Task: estimate the r²SCAN+rVV10 result for Sr/Mo-codoped HfO2 in the antipolar Pbca phase, 6.25 cation% Sr and 6.25 cation% Mo (stress-free, Hf28Sr2Mo2O64 SQS supercell, one configuration).
Answer: effective coordination number of strontium 6.9, average bond distance of Sr to its bonded neighbors 2.386 Å, effective coordination number of hafnium 6.7, average bond distance of Hf to its bonded neighbors 2.132 Å, effective coordination number of molybdenum 6.4 and average bond distance of Mo to its bonded neighbors 1.977 Å

Task: estimate the r²SCAN+rVV10 result for vacancy-compensated Sr-doped Hf0.5Zr0.5O2 in the antipolar Pbca structure, 6.25% Sr on cation sites, 3.12% V_O on O sites (on a (001) polar-phase template at +2% epitaxial strain, in its own energetically favored orientation, one Hf15Zr15Sr2O62 quasirandom configuration).
Answer: effective coordination number of strontium 6.0, average bond distance of Sr to its bonded neighbors 2.477 Å, effective coordination number of hafnium 6.6, average bond distance of Hf to its bonded neighbors 2.133 Å, effective coordination number of zirconium 6.5 and average bond distance of Zr to its bonded neighbors 2.152 Å